Formula  Space group  Case  Method  Shortest O–O distance [Å]  Minimum O–Sc nearest-neighbor distance [Å]  Minimum O–Al nearest-neighbor distance [Å]  Shortest Sc–Sc distance [Å]  Minimum Sc–Al nearest-neighbor distance [Å]  Shortest Al–Al distance [Å]
scandium trialuminide  No. 221  randomly distributed O interstitials, 12.0 defects per 100 lattice sites  PBEsol  2.51  2.08  1.80  3.84  2.69  2.71